Simulation summary

Compound	System	Method	Remark	Initial-state In 1s core-level binding energy shift relative to the In average in the defect-free film [eV]	Defect-induced initial-state shift in the In 1s binding energy of the same atom [eV]
a-In-Zn-O (cation ratio In:Zn = 5:1)	In atom (with a share of the trapped electrons; neighbours O at 2.21, 2.26, 2.27 and 2.44 Å; nearest metal Zn at 2.73 Å; 2.05 Å from the defect) at an O vacancy (charge 0; the missing O was bonded to 2 In and 1 Zn; nearest metals Zn at 1.7 Å, In at 2.1 Å, In at 2.5 Å, Zn at 2.7 Å and In at 3.0 Å)	r2SCAN	not checked against measurements; a learned potential made the glass; it may ionize in a larger cell; with the core hole its sign may differ	0.46	0.39